Computed values

RPBE ΔSCF on r²SCAN+rVV10 geometries predicts that an N atom (bonded to 2 O) of intact adsorbed NO2 on bare Cu(111) surface (surface coverage 1.14 nm⁻²) has a N 1s core-level binding energy relative to E_F (calibrated against one experimental peak) of 400.47 eV.